Hf2ZrPb3 (Cmmm) by AM05 -> mean density of states in a window of roughly ±0.2 eV centred on EF 0.455 states/eV per atom
Ti4C2SbAs (#187), at the lattice parameters of Sc4C2SbAs by DFT (r2SCAN) -> mean density of states in a window of roughly ±0.2 eV centred on EF 0.568 states/eV per atom